According to DFT-r2SCAN, an O atom (bonded to 2 In and 2 Ga; 2.75 Å from the defect) at an O vacancy holding one H (charge -1; as H on metal; the missing O was bonded to 1 In and 2 Ga; nearest metals Ga at 1.6 Å, In at 2.1 Å, Ga at 2.5 Å, Zn at 3.4 Å and In at 3.5 Å) in amorphous InGaZnO4 with a low mass density of 5.53 g cm⁻³ (remark: such values missed their lab check; a learned potential made the glass; metals trap two of the electrons, and in HSE06 such forms are almost never as stable as charge +1; includes a lasting rearrangement of the glass) has a quadrupole coupling C_Q of ¹⁷O of 2.30 MHz and a field-gradient asymmetry η of 0.33. According to HSE06 on r2SCAN geometries, an O atom (bonded to 2 Ga and 2 Zn at 1.87 to 2.42 Å) in amorphous oxide with a metal composition of In:Ga:Zn = 1:3:2 (melt-quench model no. 5, without defects) (remark: such values missed their lab check; a learned potential made the glass) has a quadrupole coupling C_Q of ¹⁷O of 3.38 MHz.